At the HSE06 level, η-Fe2Ti4O shows an E_form of -0.85 eV atom⁻¹.

At the r²SCAN level, orthorhombic AlTa (Cmmm) shows an E_form of -0.28 eV atom⁻¹. In the lab, AlTa (phase not stated) shows a formation enthalpy of -19.2 kcal/mol (298 K).

At the HSE06 level, orthorhombic Ti2Ca2SrO7 (Cmc21) shows an E_form of -3.22 eV atom⁻¹.

According to r2SCANh, tetragonal Zn4Cd11CaS16 (I-42m) has an E_form of -0.95 eV atom⁻¹.

At the HSEsol level, Rb16K7CrRh8Cl48 (P1) shows an E_form of -1.64 eV atom⁻¹.

At the r2SCAN+rVV10 level, Na2W2O7 (Cmc21) shows an E_form of -2.35 eV atom⁻¹. Measurements on Na2W2O7 (Cmce) find a formation enthalpy of -574.8 kcal/mol (298 K).

According to HSE06, tetragonal BeHgTe2 (I-42d) has an E_form of -0.37 eV atom⁻¹.

According to r²SCAN, ε-SnCu3 (Cmcm) has an E_form of 0.03 eV atom⁻¹. Experiment gives SnCu3 (ε) a formation enthalpy of -31 kJ/mol (298 K).

At the r2SCAN+rVV10 level, monoclinic HgGeSe (P21/m) shows an E_form of -0.10 eV atom⁻¹.

According to rev-vdW-DF2, trigonal Zn2AuCs2 (P3m1) has an E_form of -0.15 eV atom⁻¹.

According to r2SCAN+rVV10, tetragonal TiPb9O11 (P4) has an E_form of -1.52 eV atom⁻¹.

At the r2SCAN+U level, tetragonal Cu3SiO4 (I-42m) shows an E_form of -1.48 eV atom⁻¹.

According to r²SCAN, Ba2CaPd3O6 (Fmmm) has an E_form of -1.90 eV atom⁻¹.

At the r2SCANh level, monoclinic ZrGa24Ge5O48 (P2/m) shows an E_form of -2.11 eV atom⁻¹.

At the r²SCAN level, Th5Pd2 (C2/c) shows an E_form of -0.39 eV atom⁻¹.

According to B3LYP, triclinic PtZn24Ca7O32 (P1) has an E_form of -1.87 eV atom⁻¹.